First-principles data

| Compound | System | Method | Remark | Mean nearest-neighbor cation–anion distance in cation layer 7 from the polarization's positive face [Å] |
|---|---|---|---|---|
| freestanding Hf0.5Zr0.5O2 membrane with (100) faces and 7 cation layers, derived from the polar oIII polymorph (Pca2_1) | polar c axis, layer-by-layer Hf/Zr ordering, no adsorbates | r²SCAN+rVV10 | not checked against measurements | 2.051 |